Simulation summary

| compound | space group | method | average DOS within approximately ±0.2 eV of the Fermi level [states/eV per atom] |
|---|---|---|---|
| BaCuNiAs2 | I-4m2 | AM05 | 0.587 |